HSE06+D3 predicts that monoclinic C2H9N4O4P (Cc) (at 2 GPa) has a theoretical minimum vertical band gap of 6.509 eV. r²SCAN-L gives hexagonal Pt2Al3 (P6_3/mmc) (at 6 GPa) a volume per atom of 16.4 A^3/atom. MACE-MPA-0 (machine-learned potential) gives TaCu2 (Fd-3m) (-0.8% biaxial strain in the (110) plane) a strain energy of 1.409 meV/atom and an average of the two in-plane principal stresses (tension taken as positive) of -2.102 GPa. HSE06 predicts that monoclinic ordered La4SbTe2Se0.5S0.5 (C2/m) has a theoretical electronic band gap of 0.00 eV. CHGNet 0.3.0 (machine-learned potential) predicts that CdZnGe2As4 (I-4) (+0.8% uniaxial strain along [001]) has a volume per atom of 25.2 A^3/atom. PBEsol gives rhombohedral MnAl2HfO6 (R3) (remark: not the ground state) a formation energy per atom of -2.79 eV atom⁻¹. r2SCAN predicts that tetragonal Mg3Cd2ZnTe6 (P-4m2) has a volume per atom of 33.3 A^3/atom. r2SCAN gives tetragonal In5N3As2 (I4/mmm) (at 9 GPa) a lattice parameter along the a axis of 3.580 Å, a cell length c of 24.91 Å, a D_calc of 7.968 g/cm3, an average nearest-neighbour interatomic distance of 2.335 Å, a min. N–1NN distance of 2.155 Å and a maximum distance from N to its first-shell neighbors of 2.531 Å.